## H-Si(110) surface with each top Si atom singly terminated, etch step (*Si)(*SiH)2SiF + HF(g) + NH3(g) → (*Si)(*SiH)SiF2 + *SiH2 + NH3(g) (HF breaking the Si-Si chain bond, with NH3 as the proton's relay), cell area 1.25 nm²
HSE06-D3(BJ)//r²SCAN+rVV10 with a CCSD(T) cluster correction results
remark: not checked against measurements
ΔE_ads of the co-adsorbed reactant pair (negative if favorable): -0.82 eV
energy of reaction for infinitely separated reactants and products: -0.33 eV
ΔE (separated reactants → adsorbed products): -0.52 eV
desorption energy of the gas-phase product: 0.18 eV

## α-quartz SiO2(0001) with 9.7 × 10¹⁴ F atoms/cm², etch step (*O)SiF3 + HF(g) + HF(g) → *OH + HF(g) + SiF4(g) (HF breaking the last Si-O back bond, with a second HF as the proton's relay; once the site has reacted with 1 HF), cell area 1.44 nm²
r²SCAN+rVV10 results
remark: not checked against measurements; a lower adsorbed state, with the proton already passed, may exist
ΔE_ads of the co-adsorbed reactant pair (negative if favorable): -0.69 eV

## β-Si3N4(10-10) with surface densities of 4.5 NH2/nm² and 4.5 NH/nm², etch step (*N)2SiF2 + HF(g) + NH3(g) → (*N)SiF3 + *NH + NH3(g) (HF breaking the Si-N back bond, with NH3 as the proton's relay; once the site has reacted with 1 HF), 1.32 nm² supercell
ωB97M-V//r²SCAN+rVV10 with a CCSD(T) cluster correction results
remark: not checked against measurements
pre-reaction coadsorption energy of both molecules, negative when bound: -1.23 eV
reaction energy at infinite separation of both reactants and products: -0.94 eV
ΔE_rxn (separated reactants → adsorbed products, before desorption): -1.32 eV
desorption energy (E_des) of the gas-phase product: 0.37 eV